an extra Sb atom in hydrogenated amorphous silicon nitride (SiN:H) with 20% H, charge +2, Fermi level at mid-gap, mean over cells' lowest sites; r2SCAN meta-GGA (remark: not checked against measurements; the glass is a bond-switching model; the guest binds to a flaw of the glass in some cells); solution energy (against bulk Sb) 4.02 eV; solution energy (against a free Sb atom) 1.47 eV
SiCl3CH2CHCH2* on the Si-terminated RhSi(011) surface (MnP structure type, axes b < a < c); rev-vdW-DF2 (remark: this method missed its lab check); adsorption energy (negative if bound) -1.09 eV; formation energy (against CH4(g), SiH4(g), HCl(g) and H2(g)) -0.66 eV
the reaction Si2H6* → 2 SiH3* on Si-terminated C54-TiSi2(111) precovered with 3.7 N(CH3)2 per nm², 1.36 nm² cell; optB88-vdW//rev-vdW-DF2 (remark: not checked against measurements; an adsorbed state may be short-lived; it may split as it lands); reaction energy (each species adsorbed separately) 0.08 eV
gaseous RuCl3Br, name: bromotrichlororuthenium; ωB97M-V//ωB97X-D3(BJ) (remark: a ground state's spin is unsure); Ru 4d share of the orbital emptied by vertical ionization 54 %; Cl 3p share of the orbital emptied by vertical ionization 30 %; Br 4p share of the orbital emptied by vertical ionization 15 %; root-mean-square radius of the orbital emptied by vertical ionization 1.8 Å
a-SiO2 with a surface OH coverage of 4.1 per nm², RuO4 adsorbed on a full inhibitor layer of trimethoxy(phenyl)silane (bound by SiPh(OMe)3 + H* → SiC8H11O2* + CH4O; 2.1 per nm²), less one molecule per cell,, 1.45 nm² cell; rev-vdW-DF2//r2SCAN+rVV10 (remark: not checked against measurements; one patch of a glass that a learned potential made; the reference layer relaxed to a lower form; the slab has a lower form); molecular adsorption energy (negative if bound) -0.47 eV
bare NiAl(110), C atom (bonded to 2 O and C) of intact adsorbed acetic acid, coverage 1.08 per nm²; r2SCAN ΔSCF on r2SCAN+rVV10 geometries (remark: its lab check passed, but had no case like this; at best metastable, as a reacted form is lower); core-level C 1s binding energy (from the Fermi level, calibrated to one measured line) 287.86 eV
hexagonal La2O3 (P-3m1), Zn on La's site, net spin 0 μB at charge -1 and 1 μB at charge -2; DD-r2SCAN (remark: one charge is never the lowest (negative U); one vibration describes it poorly; the host also self-traps holes; such values missed their lab check); emission width at 0 K (hole capture at charge -2) 0.46 eV
aqueous species AuCl(OH)⁻, linear, singlet; ωB97M-V/SMD//B3LYP-D4 with 12 explicit outer waters; total intrinsic atomic orbital charge on the outer waters -0.23 e
SiO2 on Si(001) (model 2), Si dangling bond (backed by three Si, a centre of the Pb family) near the interface, 1.2 Å into the Si from interface 2, total charge 0, reaction: Si-H + H′2 → Si-H′ + HH′; r2SCAN + harmonic transition-state theory (remark: one path at one site in one model; the reactants have a lower arrangement; only H's modes are counted; no tunnelling; the same calculation in HSE06 missed its lab check); kinetic isotope effect on the forward rate, hydrogen over deuterium (at 125 °C) 2.9; kinetic isotope effect on the forward rate, hydrogen over deuterium (at 400 °C) 2.3
thermal ALD of IrSi on Si-terminated IrSi(011) (axes b < a < c) from IrCp(CO)2, then SiHCl3, then H2, doses: 10 Pa for 2 s then 100 Pa for 10 s then 100 Pa for 10 s, with 5 s purges; a mean-field microkinetic model on rev-vdW-DF2 (worse than guessing on published processes) (remark: this model missed its lab check; growth from the precursor alone may be false; the precursor already loosens a ligand as it lands; the model has no sink for the precursor's carbon, so any that stays limits growth; some by-products' volatility is assumed; self-limited growth, off the film's composition); net Ir growth per cycle (400 °C) 8.7 atoms/nm²; net Si growth per cycle (400 °C) 1.8 atoms/nm²
w-GaN:B with B at 4.17% of cation sites, (0001) film at +2% biaxial strain, one quasi-random Ga46B2N48 cell, uniform polarization reversal through the layered hexagonal structure; DFT-LDA; spontaneous polarization (half the charge switched along c) 131.3 μC/cm²
gas-phase dissociative electron attachment e⁻ + AlCl2(NHtBu) → AlCl2 + NHtBu⁻; r2SCAN-D4//ωB97X-D3(BJ) (remark: not checked against measurements); thermochemical threshold energy at 0 K 3.38 eV
MoO2I on O/Mo(110) at an O precoverage of 6.2 atoms/nm², 1.12 nm² cell; rev-vdW-DF2 (remark: this method missed its lab check on clean surfaces; the layer rearranges into a higher form than its reference, and a lower one may exist); adsorption energy (negative if bound) -4.71 eV
gas-phase electron-impact dissociative ionization C4H2 + e⁻ → CH⁺ + CHCC + 2e⁻, parent molecule: butadiyne; ωB97M-V//ωB97X-D3(BJ); thermochemical threshold energy at 0 K 19.34 eV
gaseous GeMe3(NMe2), name: (dimethylamino)trimethylgermane; r2SCAN-D4//ωB97X-D3(BJ) (remark: not checked against measurements); vertical ionization energy 7.55 eV; adiabatic ionization energy 6.97 eV
model Ru native oxide: disordered RuO2 overlayer on Ru(0001), 3.8 OH per nm², reaction O-H* + Ru(tmm)(CO)3 → O-Ru(CO)3(tmm·H)* (Ru(tmm)(CO)3 = tricarbonyl(trimethylenemethane)ruthenium), 1.57 nm² cell; optB88-vdW//r2SCAN+rVV10 (remark: not checked against measurements; its electronic state is in doubt; one patch of a glass that a learned potential made); reaction energy (from the separated reactants to the adsorbed products) -1.41 eV
one vanadium atom on a free-standing graphene sheet with a four-atom vacancy (a carbon atom and its three bonded neighbours removed); RPBE on r2SCAN+rVV10 geometries (remark: the same calculation in r2SCAN+rVV10 missed its lab check); binding energy (at its deepest site, against the free atom, positive if bound) 3.54 eV; energy relative to an adatom on the pristine sheet (at its deepest site) -2.88 eV
bare Si(001) slab with the (2×1) reconstruction, band of the Si-H stretch of SiH bonded to C and two Si (one mode per cell) at the reacting site after the step Si2H6(g) → Si2H5* + H* (at the two atoms of one dimer (bare Si and bare C)), 2.4 nm² cell; DFT (PBEsol) (remark: not checked against measurements; the product may have lower forms); infrared intensity (per cell, field normal to the surface) 6.1 km/mol
unmodified gold (111), ordered monolayer of the phosphonic acid C8H19O3P (R-PO(OH)2 → RPO3H* + ½ H2, R = octyl), 3.43 molecules per nm², 1 per cell; rev-vdW-DF2 (remark: this kind of calculation missed its lab check; such tilts were far too large; without the herringbone reconstruction); tilt of the tails from the surface normal 54 degrees
C (Fd-3m, no. 227), vacancy-boron pair (VC–BC), charge +1, atom: B with 3 C at 1.54 Å, part of the defect; r2SCAN ΔSCF (remark: such values missed their lab check, which had only other elements; less sure, as charge may have moved towards the hole); core-level B 1s binding-energy shift (relative to B on C's site at charge -1) 3.15 eV; final-state (screening) part of the B 1s shift (relative to B on C's site at charge -1) -0.50 eV
Cl–Cs pair (neutral atoms, isolated), lowest electronic state found, relative to the separate atoms; scalar-relativistic Hartree-Fock (remark: not checked against measurements); interaction energy (0.6 Å apart) 978.6 eV; interaction energy (0.7 Å apart) 596.2 eV; interaction energy (0.8 Å apart) 388.5 eV; interaction energy (0.9 Å apart) 264.6 eV; interaction energy (1 Å apart) 184.4 eV; interaction energy (1.1 Å apart) 129.4 eV
an interstitial O2 molecule in amorphous InGaZnO4 of low density (5.53 g/cm³), at a site beside a void where it rests at charge 0 as a triplet O2 molecule, with O bonded to no metal, and O bonded to no metal, Fermi level at the conduction band minimum, against O2 gas; HSE06 (relaxed in HSE06) (remark: a learned potential made the glass; not checked against measurements, and a related check on crystals missed; without dispersion; one site in one model); formation energy (charge 0) 0.03 eV
CO(ads) on RuSi(110) (CsCl structure type), mixed Ru–Si termination, 0.97 nm² cell; rev-vdW-DF2; work function (12.3 per nm²) 5.69 eV; mean Bader charge per adsorbate (12.3 per nm²) -0.29 e
gaseous 2-dimethylaminoethanol (Hdmae), C atom (bonded to 3 H and N; one of 2 alike), isolated molecule; RPBE ΔSCF on r2SCAN+rVV10 geometries; core-level C 1s binding energy (from the vacuum level, calibrated to one measured line) 291.41 eV; core-level C 1s binding-energy shift (relative to C bonded to 4 H in gaseous CH4) 0.57 eV